At the DFT-r2SCAN level, GaLa$_{3}$N (#221) shows a formation enthalpy of -0.95 eV/atom.

At the DFT-r2SCAN level, KAcN2H2 (R-3m) shows a volume per atom of 15.7 Å^3/atom.

At the derived from HSE06, and from the study of self-trapping (r2SCAN, with the carrier's self-interaction removed) level, Li2La6Y2Si6O24(O2) (P-1) shows a calculated band gap E$_{g}$ less the depth of the STH state of 2.29 eV.

At the r2SCAN+rVV10 level, SnGe$_{8}$As (#166) shows a volume per atom of 23.5 Å^3/atom.

At the DFT-r2SCAN level, Ta$_{9}$S$_{5}$ (#39) shows a density ρ of 11.89 g/cm³, an energy relative to competing phases of 20 meV atom⁻¹, a cohesive energy (E$_{coh}$) of 6.94 eV/atom and an electronic density of states at the Fermi level N(E$_{F}$) of 0.23 per eV per atom.

According to r2SCAN with spin-orbit coupling, ordered Hg$_{0.25}$Cd$_{0.75}$S (#215) has a valley splitting at the valence band maximum (r2SCAN) of 0.000 meV.

At the DFT-r2SCAN level, Zn$_{4}$Mg$_{2}$La (#139) shows a volume per atom of 19.3 Å^3/atom.

According to DFT-PBEsol, a (10-11)-oriented B82 InNi$_{2}$ surface (no spin) has a surface formation energy of 1.33 J m-2.

According to DFT-HSE06, Ta$_{2}$Zn$_{4}$O$_{9}$ (#60) has a calculated E$_{g}$ of 5.03 eV.

At the DFT-r2SCAN level, the (0001) surface of Li23N8H (P3m1) (remark: may be polar) shows a surface formation energy of 0.76 J m-2.

According to HSE06+D3, Be$_{2}$Cs$_{3}$AsS$_{2}$ (#12) has a calculated E$_{g}$ (direct) of 2.84 eV, a calculated E$_{g}$^SOC of 2.64 eV, a density ρ of 4.34 g/cm³ and an energy relative to competing phases of 55 meV atom⁻¹.

At the DFT-r2SCAN level, the (01-12) surface of FeAl3O6 (R3) shows a surface formation energy of 1.71 J m-2.

At the DFT-r2SCAN level, YHfTi2Ta3N10 (Amm2) shows a volume per atom of 12.2 Å^3/atom.

At the DFT-r2SCAN level, ZnBa$_{2}$S$_{3}$ (#62) shows a density ρ of 4.49 g/cm³, an energy relative to competing phases of -15 meV atom⁻¹ and a cohesive energy (E$_{coh}$) of 4.35 eV/atom. Experimentally, it has a density of 4.52 g/cm³ (orthorhombic, calculated from lattice parameters).

According to DFT-r2SCAN, Sc$_{2}$B$_{2}$Cl (#194) (face: (0 0 1)) has an area-weighted mean surface energy from the Wulff construction of 0.99 J m-2, a proportion of the equilibrium particle surface occupied by the dominant facet type of 55 %, a Wulff shape flatness of 2.65, a crystal elongation from the Wulff construction of 1, a particle sphericity from the Wulff construction of 0.79 and a 5 nm particle formation energy of -1.086 eV/atom.

According to DFT-r2SCAN, ZrMnGe (I4/mmm) has a largest atomic magnetic moment of 3.63 Bohr magnetons, a magnetic polarization J of 0.00 T, a spin polarization ratio at the Fermi energy (absolute value) of 0.00 % and an energy of the lowest non-ferromagnetic order relative to the ferromagnetic state of -44 meV per magnetic atom.